DFT results

compound	measured	method	off-diagonal share of the lattice thermal conductivity at 300 K from r2SCAN Boltzmann transport [%]	ratio of largest to smallest principal lattice thermal conductivity at 300 K from the phonon Boltzmann equation at the r²SCAN level	lattice contribution to the thermal conductivity along the least conducting axis at 300 K, calculated by solving the BTE with the r²SCAN functional [W m⁻¹ K⁻¹]	average phonon broadening relative to mode frequency at 300 K from the BTE with the r2SCAN functional [%]	mean phonon thermal conductivity at 300 K calculated with the r2SCAN functional [W m⁻¹ K⁻¹]
B3 AlSb	thermal conductivity 60 W/(m K) (298 K, undoped)	Boltzmann equation in r²SCAN	0.41	1.00	61.38	0.17	61.4